Calculated properties

With r2SCAN molecular dynamics, we obtain for the recoil ejection of Hf from the surface of initially clean monoclinic HfO2(-111) with 0.8 S per nm² substituted for O (kick along the outward normal to the Hf atom, which has 5 Hf-O and 1 Hf-S bonds to the surface and lies 1.13 Å below the highest atom, 1.31 nm² cell at 0 K, one trajectory after a recoil of 17.93 eV, the departing fragment being the kicked atoms with any ligands that hung on them, less any that have broken away) a retarding force on the leaving fragment at 13.46 fs of 5.42 eV/Å, a retarding force on the leaving fragment at 24.7 fs of 5.07 eV/Å, a retarding force on the leaving fragment at 39.48 fs of 4.76 eV/Å, a retarding force on the leaving fragment at 53.08 fs of 4.27 eV/Å, a retarding force on the leaving fragment at 70.91 fs of 7.35 eV/Å and a retarding force on the leaving fragment at 94.83 fs of 3.71 eV/Å.